Simulation summary

| compound | space group | functional | result |
|---|---|---|---|
| Zr2Ge(312) slab | I4/mcm | DFT (r2SCAN) | surface formation energy 1.99 J/m^2 |
| stannite-type Cu2ZnSiTe4 | - | r2SCAN+rVV10 | r2SCAN Boltzmann-transport lattice thermal conductivity κ_l along the best-conducting direction at room temperature 10.02 W m-1 K-1 |
| AgHg2BSe4 | I-42m | r2SCAN+rVV10 | cell volume per atom 23.8 Å3/atom |
| KBa2O | Cmme | r2SCAN+rVV10 | cell volume per atom 54.6 Å3/atom |